Calculated properties

Calculations on ScAsTe in P4/nmm (temperature: 300) with HSE06 yield a τ<sub>4ph</sub>⁻¹/τ<sub>tot</sub>⁻¹ for heat-carrying phonons at T = 300 K (HSE06, Boltzmann equation) of 18.3 % and a κ-weighted median phonon MFP (HSE06, BTE, 300 K) of 8.7 nm.
With HSE06, we obtain for LuMoO<sub>4</sub> (lutetium molybdenum oxide) in C2/c (temperature: 300) a τ<sub>4ph</sub>⁻¹/τ<sub>tot</sub>⁻¹ for heat-carrying phonons at T = 300 K (HSE06, Boltzmann equation) of 4.7 % and a κ-weighted median phonon MFP (HSE06, BTE, 300 K) of 31.7 nm.
With HSE06, we obtain for EuB<sub>2</sub>S<sub>4</sub> in P2<sub>1</sub>/c (temperature: 300) a τ<sub>4ph</sub>⁻¹/τ<sub>tot</sub>⁻¹ for heat-carrying phonons at T = 300 K (HSE06, Boltzmann equation) of 9.0 % and a κ-weighted median phonon MFP (HSE06, BTE, 300 K) of 15.5 nm.
Calculations on YMoO<sub>3</sub> (yttrium molybdenum oxide) in Pnma (temperature: 300) with HSE06 yield a τ<sub>4ph</sub>⁻¹/τ<sub>tot</sub>⁻¹ for heat-carrying phonons at T = 300 K (HSE06, Boltzmann equation) of 24.9 % and a κ-weighted median phonon MFP (HSE06, BTE, 300 K) of 4.3 nm.